First-principles data

Sc8NSe3S3 (R-3m) by r2SCAN -> number of electrons in occupied 3d states per Sc atom 1.8, DOS-weighted average of E − E_F over occupied Sc 3d states -2.70 eV, number of electrons in occupied 2p states per N atom 4.2, DOS-weighted average of E − E_F over occupied N 2p states -4.48 eV, number of electrons in occupied 4p states per Se atom 4.7, DOS-weighted average of E − E_F over occupied Se 4p states -4.85 eV
V3Ir3Pt2 (Immm) by r2SCAN -> number of electrons in occupied 3d states per V atom 3.8, DOS-weighted average of E − E_F over occupied V 3d states -2.22 eV, number of electrons in occupied 5d states per Ir atom 7.9, DOS-weighted average of E − E_F over occupied Ir 5d states -3.56 eV, number of electrons in occupied 5d states per Pt atom 8.9, DOS-weighted average of E − E_F over occupied Pt 5d states -4.27 eV
barium strontium bismuth oxide BaSrBi2O6 (P21) by r2SCAN -> number of electrons in occupied 5p states per Ba atom 5.9, occupied Ba 5p band center relative to the valence band maximum -11.66 eV, number of electrons in occupied 6s states per Bi atom 1.4, occupied Bi 6s band center relative to the valence band maximum -8.89 eV, number of electrons in occupied 6p states per Bi atom 1.2, occupied Bi 6p band center relative to the valence band maximum -4.47 eV
La5ZnSn3 intermetallic (P63/mcm) by r2SCAN -> number of electrons in occupied 5d states per La atom 2.2, DOS-weighted average of E − E_F over occupied La 5d states -1.52 eV, number of electrons in occupied 4f states per La atom 0.1, DOS-weighted average of E − E_F over occupied La 4f states -1.05 eV, number of electrons in occupied 3d states per Zn atom 10, DOS-weighted average of E − E_F over occupied Zn 3d states -7.47 eV
Sr5MgIn4 intermetallic (P4/mmm) by r2SCAN -> number of electrons in occupied 5s states per In atom 1.6, DOS-weighted average of E − E_F over occupied In 5s states -5.16 eV, number of electrons in occupied 5p states per In atom 2.7, DOS-weighted average of E − E_F over occupied In 5p states -1.19 eV
rubidium silver platinum chloride RbAgPtCl6 (P312) by r²SCAN+rVV10 -> number of electrons in occupied 4p states per Rb atom 6.0, occupied Rb 4p band center relative to the valence band maximum -9.71 eV, number of electrons in occupied 4d states per Ag atom 9.9, occupied Ag 4d band center relative to the valence band maximum -1.44 eV, number of electrons in occupied 5d states per Pt atom 8.0, occupied Pt 5d band center relative to the valence band maximum -4.19 eV
yttrium iridium germanide Y2Ir3Ge (R-3m) by r2SCAN -> number of electrons in occupied 4d states per Y atom 2.1, DOS-weighted average of E − E_F over occupied Y 4d states -2.86 eV, number of electrons in occupied 5d states per Ir atom 8.0, DOS-weighted average of E − E_F over occupied Ir 5d states -2.84 eV, number of electrons in occupied 4s states per Ge atom 1.3, DOS-weighted average of E − E_F over occupied Ge 4s states -9.92 eV
potassium magnesium indium chloride KMgInCl6 (P-31c) by r²SCAN+rVV10 -> number of electrons in occupied 3p states per K atom 6.0, occupied K 3p band center relative to the valence band maximum -10.77 eV, number of electrons in occupied 5s states per In atom 0.8, occupied In 5s band center relative to the valence band maximum -5.71 eV, number of electrons in occupied 5p states per In atom 1.4, number of electrons in occupied 3p states per Cl atom 5.6
U4CoGa12 (Im-3m) by r2SCAN -> number of electrons in occupied 6d states per U atom 3.1, DOS-weighted average of E − E_F over occupied U 6d states -3.09 eV, number of electrons in occupied 5f states per U atom 2.9, DOS-weighted average of E − E_F over occupied U 5f states -0.82 eV, number of electrons in occupied 3d states per Co atom 8.0, DOS-weighted average of E − E_F over occupied Co 3d states -1.55 eV
lanthanum lead arsenide La5Pb3As (P63/mcm) by r2SCAN -> number of electrons in occupied 5d states per La atom 1.9, number of electrons in occupied 4f states per La atom 0.1, DOS-weighted average of E − E_F over occupied La 4f states -1.16 eV, number of electrons in occupied 6s states per Pb atom 1.5, DOS-weighted average of E − E_F over occupied Pb 6s states -8.16 eV, number of electrons in occupied 6p states per Pb atom 3.0
rubidium scandium antimonide Rb3ScSb2 (Ibam) by r²SCAN+rVV10 -> number of electrons in occupied 5p states per Sb atom 4.5, occupied Sb 5p band center relative to the valence band maximum -1.11 eV
La2TiP2N6 (R-3m) by r2SCAN -> number of electrons in occupied 5d states per La atom 1.3, occupied La 5d band center relative to the valence band maximum -3.41 eV, number of electrons in occupied 4f states per La atom 0.2, occupied La 4f band center relative to the valence band maximum -2.30 eV, number of electrons in occupied 3d states per Ti atom 2.2, occupied Ti 3d band center relative to the valence band maximum -4.42 eV
C14H28CoN2O16P4 (P-1) by r²SCAN+rVV10 -> number of electrons in occupied 2p states per N atom 3.9, occupied N 2p band center relative to the valence band maximum -8.87 eV, number of electrons in occupied 1s states per H atom 0.5, occupied H 1s band center relative to the valence band maximum -7.28 eV, number of electrons in occupied 3d states per Co atom 7.2, occupied Co 3d band center relative to the valence band maximum -1.80 eV
BaSr3Ag (P21/m) by r2SCAN -> number of electrons in occupied 5p states per Ba atom 6.0, DOS-weighted average of E − E_F over occupied Ba 5p states -14.78 eV, number of electrons in occupied 4d states per Ag atom 9.9, DOS-weighted average of E − E_F over occupied Ag 4d states -5.09 eV
calcium platinum silicide CaPt5Si2 (Immm) by r2SCAN -> number of electrons in occupied 5d states per Pt atom 9.0, DOS-weighted average of E − E_F over occupied Pt 5d states -3.96 eV, number of electrons in occupied 3p states per Si atom 2.9, DOS-weighted average of E − E_F over occupied Si 3p states -5.11 eV
lanthanum neptunium oxide La3NpO8 (Cmcm) by r2SCAN -> number of electrons in occupied 5d states per La atom 1.1, occupied La 5d band center relative to the valence band maximum -2.15 eV, number of electrons in occupied 4f states per La atom 0.2, occupied La 4f band center relative to the valence band maximum -1.26 eV, number of electrons in occupied 6d states per Np atom 1.7, occupied Np 6d band center relative to the valence band maximum -3.54 eV
neodymium aluminum oxide Nd4Al2O9 (P21/c) by r2SCAN -> number of electrons in occupied 5d states per Nd atom 1.2, occupied Nd 5d band center relative to the valence band maximum -1.95 eV, number of electrons in occupied 3p states per Al atom 0.7, occupied Al 3p band center relative to the valence band maximum -2.64 eV, number of electrons in occupied 2p states per O atom 5.0, occupied O 2p band center relative to the valence band maximum -1.51 eV
manganese gallium oxide Mn2GaO4 (P4122) by r²SCAN+U -> number of electrons in occupied 2p states per O atom 5.1, occupied O 2p band center relative to the valence band maximum -3.74 eV
K2Ca4USi4O16 (P-1) by r2SCAN -> number of electrons in occupied 3p states per Si atom 0.9, occupied Si 3p band center relative to the valence band maximum -3.76 eV, number of electrons in occupied 2p states per O atom 5.1, occupied O 2p band center relative to the valence band maximum -2.24 eV
CuAuSb (P4/nmm) by r2SCAN -> number of electrons in occupied 5p states per Sb atom 3.6, DOS-weighted average of E − E_F over occupied Sb 5p states -3.82 eV
HfCuZn2 intermetallic (Cmcm) by r2SCAN -> number of electrons in occupied 5d states per Hf atom 3.5, DOS-weighted average of E − E_F over occupied Hf 5d states -2.18 eV, number of electrons in occupied 3d states per Cu atom 9.7, DOS-weighted average of E − E_F over occupied Cu 3d states -3.40 eV, number of electrons in occupied 3d states per Zn atom 9.9, DOS-weighted average of E − E_F over occupied Zn 3d states -7.44 eV
Sr3Ca5Mn8O21 (P1) by r²SCAN+U -> number of electrons in occupied 3d states per Mn atom 4.9, DOS-weighted average of E − E_F over occupied Mn 3d states -4.38 eV, number of electrons in occupied 2p states per O atom 5.2, DOS-weighted average of E − E_F over occupied O 2p states -3.52 eV
Mg5Pd6In intermetallic (Immm) by r2SCAN -> number of electrons in occupied 4d states per Pd atom 9.6, DOS-weighted average of E − E_F over occupied Pd 4d states -3.22 eV, number of electrons in occupied 5s states per In atom 1.2, DOS-weighted average of E − E_F over occupied In 5s states -6.41 eV, number of electrons in occupied 5p states per In atom 2.7, DOS-weighted average of E − E_F over occupied In 5p states -3.25 eV
AuSnSbTe3 (P21/m) by r²SCAN+rVV10 -> number of electrons in occupied 5d states per Au atom 9.7, occupied Au 5d band center relative to the valence band maximum -4.49 eV, number of electrons in occupied 5s states per Sn atom 1.9, occupied Sn 5s band center relative to the valence band maximum -6.37 eV, number of electrons in occupied 5p states per Sn atom 2.0, number of electrons in occupied 5s states per Sb atom 1.9